According to rev-vdW-DF2, the splitting of surface-bound NbBr<sub>5</sub> into adsorbed NbBr<sub>4</sub> and one bromine adatom on the silicon-terminated (10-12) face of NbSi<sub>2</sub> precovered with 7.8 chlorine atoms per square nanometer (slab cell with a surface area of 1.53 nm²) (remark: the layer has a lower arrangement that the search missed; the surface itself rearranges; the layer rearranges into a higher form than its reference, and a lower one may exist) has a length of the breaking Nb-Br bond in the transition state of 3.86 Å, a ν<sub>imag</sub> of the transition state (magnitude, slab frozen) of 13 1/cm, a net Bader charge of the adsorbate at the transition state of -0.33 e and a ΔE<sub>ZPE</sub>‡ for the forward reaction of -0.01 eV.